When stannite Cu2ZnSnS4 (001) is calculated with r²SCAN, the IP is 4.99 eV. In experiments on Cu2ZnSnS4 (I-4), the ionisation energy is 5.28 eV (single crystal, XPS).
We ran r²SCAN on SrNb2Sb2O9 (105) in I4/mmm, No. 139 and found that its IP is 6.42 eV.